r2SCAN meta-GGA gives In-doped wurtzite AlN with In on 8.33% of cation sites, confined to alternate (0001) planes (σ = 0, Al<sub>44</sub>In<sub>4</sub>N<sub>48</sub> supercell) a longitudinal sound speed along c at open circuit of 10.33 km/s.
r²SCAN with semicore states predicts that an O atom (bonded to 2 In and 1 Ga at 1.93 to 2.14 Å) in amorphous In-Ga-Zn-O (In:Ga:Zn = 4:1:1) (quenched structure 1, no defects) (remark: such values missed their lab check; a learned potential made the glass) has a quadrupole coupling C_Q of ¹⁷O of -3.74 MHz.
ωB97M-V/SMD//B3LYP-D4 gives the aqueous cleavage of the Ga-As bond of Ga(OH)2(H2O)-AsH2 (a cluster model of GaAs) by HCl (3 further explicit waters, etchant at 1 mol/L, its parts already together, direct path with no adduct) (remark: this method missed its lab check; the change with temperature is unreliable; a lower path may exist; the metal has fewer neighbors than in many solids, so may react far more easily than its film; the metal may hold too few waters; ωB97M-V's barriers on metals are below measured ones) a Gibbs energy barrier at 80 °C (largest rise from the reactants or any minimum reached first, even off the path) of 90.4 kJ/mol and a log10 of the Eyring rate per bond in s⁻¹ (80 °C, 1 mol/L of preassociated etchant) of -0.5.
transition-state theory on r²SCAN+rVV10 predicts that the reaction AsCl3(g) → AsCl2* + Cl* (dissociative adsorption) at two bonded surface atoms (bare Ge and bare Ge) on H-covered Ge(110) surface, apart from the reacting sites (1.36 nm² slab cell) (remark: this method missed its lab check on barriers) has a log10 of the rate of crossing the barrier in s⁻¹ (from the gas at 1 Torr, per free site, 400 °C) of 4.1, a log10 of the rate of crossing the barrier in s⁻¹ (from the gas at 1 Torr, per free site, 500 °C) of 3.8, a log10 of the rate constant of crossing the barrier in s⁻¹ (from the adsorbed state, 300 °C) of 11.6, a log10 of the rate constant of crossing the barrier in s⁻¹ (from the adsorbed state, 400 °C) of 11.7 and a log10 of the rate constant of crossing the barrier in s⁻¹ (from the adsorbed state, 500 °C) of 11.8.
HSE06 hybrid DFT predicts that the Cl<sub>O</sub> defect in cubic Dy<sub>2</sub>O<sub>3</sub> (using elemental reference phases for the atomic chemical potentials) (remark: a lower state may be missing; the guest's 4f shell is frozen; not checked against measurements) has a formation energy with Fermi level in mid gap of 2.63 eV, a most stable charge with Fermi level in mid gap of 1 e, a formation energy with Fermi level at valence band top (charge +1) of -0.11 eV, a formation energy with Fermi level at valence band top (charge 0) of 4.66 eV and a formation energy with Fermi level at valence band top (charge -1) of 10.11 eV.
HSE06 (relaxed in HSE06) + transition-state theory with r²SCAN prefactors gives O vacancy in low-density a-InGaZnO<sub>4</sub> (density 4.75 g/cm³) (model 8 (168 atoms/cell)) (remark: a learned potential made the glass; not checked against measurements; corrected for the glass's own relaxation; a lower path may be missing) a log10 of the defect's diffusivity in cm²/s (charge +2, at 100 °C) of -23.0, a log10 of the defect's diffusivity in cm²/s (charge +2, at 200 °C) of -18.6, a log10 of the defect's diffusivity in cm²/s (charge +2, at 300 °C) of -15.6 and a log10 of the defect's diffusivity in cm²/s (charge +2, at 400 °C) of -13.6.
rev-vdW-DF2 predicts that RuH(PF2)(PF3)2 adsorbed on Ru(0001) has a net Bader charge on the adsorbate of -0.38 e, a work function change on adsorption (one adsorbate per 1.59 nm²) of 0.41 eV and a highest harmonic wavenumber of the adsorbate of 1353 cm-1.
transition-state theory with Eckart tunneling on ωB97M-V//ωB97X-D3(BJ) predicts that the gas-phase reaction CoCp2 + Si(OH)(NH2)3 → Co(OSi(NH2)3)Cp + CpH (second reactant: a molecular model of a silanol on nitride; surface modeled: silicon nitride) (remark: not checked against measurements; another of the model's groups binds in the highest saddle, which may lie too low; needs a change of spin, so may be far slower) has a log10 of the reaction probability per collision (100 °C, quartet path, high-pressure limit) of -12.0, a log10 of the reaction probability per collision (200 °C, quartet path, high-pressure limit) of -10.7, a log10 of the reaction probability per collision (300 °C, quartet path, high-pressure limit) of -9.8 and a log10 of the reaction probability per collision (400 °C, quartet path, high-pressure limit) of -9.2.
B3LYP-D4/C-PCM predicts that the fourth intermediate in the aqueous cleavage of the Ge-O bond of GeF3-OGe(OH)3 (a cluster model of GeO2) by HF (3 further explicit waters, etchant at 1 mol/L, associative path; at this point: adduct) has a Ge-O distance (bond to the leaving group) of 2.096 Å.
PBE0-D3(BJ)//ωB97X-D3(BJ) predicts that the gas-phase dissociative electron attachment e⁻ + ZrPhCl3 → ZrCl3 + Ph⁻ (remark: not checked against measurements) has a thermochemical threshold energy at 0 K of 2.45 eV.
B3LYP-D4/C-PCM predicts that the first transition state in SiGe hydrolysis in liquid water, modeled as Si-Ge bond breaking in the SiH<sub>2</sub>(GeH<sub>3</sub>)-GeH<sub>3</sub> cluster (3 further explicit waters, in pure water, associative path; at this point: Si-O forms and 2 H transfers) has a Si-Ge distance (bond to the leaving group) of 2.394 Å, a magnitude of the imaginary frequency of 399 cm-1, a Si-O distance (forming bond) of 1.860 Å and an angle between the forming bond and the bond to the leaving group of 92 degrees.
rev-vdW-DF2 gives AlH<sub>2</sub>(CH<sub>3</sub>)(ads) → AlH(CH<sub>3</sub>)(ads) + H(ads) on IrAl(110) with mixed Al/Ir termination (remark: this method missed its lab check) an energy of the transition state relative to the gas-phase reactant of -3.69 eV.
r²SCAN + T-matrix and Boltzmann transport gives Mg on Ga's site in beta-Ga2O3 (C2/m) (octahedral Ga site, charge -1, no free-carrier scattering, 1e20 defects/cm³, 300 K, relaxation-time approximation) (remark: this method missed its lab check on dopants that give free carriers; the defect's scattering is probably a little low) a phonon frequency (below which 50% of the heat is carried) of 2.2 THz and a phonon mean free path (below which 50% of the heat is carried) of 83 nm.
DFT (PBEsol) predicts that the (011) twin boundary of C54 TiSi<sub>2</sub> with an interstitial B atom (one impurity atom per 1.13 nm², a being the shortest cell edge and c the longest) (remark: not checked against measurements) has a segregation energy from an interstitial site in bulk TiSi2 (negative if bound) (most stable site) of -0.11 eV.
HISS predicts that regular O site near the interface between amorphous InGa<sub>3</sub>Zn<sub>2</sub>O<sub>8</sub> and amorphous Al<sub>2</sub>O<sub>3</sub> on top of it (2.8 Å into the amorphous InGa3Zn2O8 from interface 2, total charge +1, reaction: O-H → H on another O, sought towards the channel's middle) (remark: one path at one site in one model; not checked against measurements) has a forward barrier of 0.40 eV.
r2SCAN meta-GGA gives Sr<sub>3</sub>Rh<sub>8</sub>B<sub>6</sub> (Fmmm, no. 69) (r²SCAN geometry, a < b < c setting) a ballistic conductance per area (across the (111) plane) of 0.340 ×10¹⁵ S/m².
ωB97M-V//r²SCAN+rVV10 gives the etch step *AlF3 + *O + HF(g) + HF(g) → *AlF3-F + *O-H + HF(g) (HF splitting its H-F bond over AlF3 and O, with a second HF as the proton's relay) on fluorinated α-Al2O3(0001), with 15.3 bridging F per nm² (lateral cell area of 1.37 nm²) (remark: not checked against measurements; a surface atom is also pulled from its site) a reaction energy (from the separated reactants to the separated products) of 0.30 eV, a reaction energy (from the separated reactants to the adsorbed products, before desorption) of -0.02 eV and a desorption energy of the gaseous product of 0.32 eV.
DFT-LDA gives scandium-doped wurtzite AlN, 33.3% of cation sites, column-ordered along the c direction (σ = 0, Al<sub>32</sub>Sc<sub>16</sub>N<sub>48</sub> supercell) a longitudinal sound speed along c at open circuit of 8.77 km/s.
HSE06 on r²SCAN+rVV10 geometries predicts that an α-In<sub>2</sub>Se<sub>3</sub> homobilayer in the AbBcA BaCcB configuration with both tetrahedrally coordinated sides at the outer surfaces (2 GPa pressure applied perpendicular to the layers, first letter is the lowest site, anion sites in capitals) (remark: not checked against measurements; a layer's own planes slip at some shifts, so it may keep its form only by symmetry) has a calculated band gap of 1.23 eV.
PBE0-D3(BJ)//ωB97X-D3(BJ) gives the gas-phase dissociative electron attachment e⁻ + Me2C=CH2 → CH3CCH2 + CH3⁻ (parent molecule: isobutene) (remark: not checked against measurements) a thermochemical threshold energy at 0 K of 4.17 eV.
r2SCAN meta-GGA predicts that interstitial Fe in β-Si3N4 (P63/m) (net spin 3 μB at charge +1 and 2 μB at charge 0) has a mass-weighted displacement ΔQ between the charge states (+1/0) of 0.70 amu^½ Å and a largest displacement of an atom between the charge states (+1/0) of 0.04 Å.
As measured, NbSi2 (P6222) has a work function of 4.18 eV (298 K). r²SCAN+rVV10//rev-vdW-DF2 gives a (10-12)-oriented NbSi<sub>2</sub> surface (P6<sub>4</sub>22, no. 181) (outer planes as cut: NbSi/Si/Si/Si at depths of 0.0/0.4/0.8/0.9 Å) (remark: not checked against measurements; the surface reconstructs far from this termination) a work function of 4.05 eV.
ωB97M-V//ωB97X-D3(BJ) gives ZnH(SiH<sub>3</sub>)⁺ → H⁺ + Zn(SiH<sub>3</sub>) in the gas phase (remark: not checked against measurements) a dissociation energy at 0 K of 7.63 eV.
r²SCAN+rVV10//rev-vdW-DF2 predicts that a SiBrCl<sub>2</sub> surface species on tetragonal MoSi<sub>2</sub>(110) with Mo and Si in the outermost layer (remark: the same calculation in rev-vdW-DF2 missed its lab check) has a formation energy (against HCl(g), SiH4(g), HBr(g) and H2(g)) of -4.18 eV.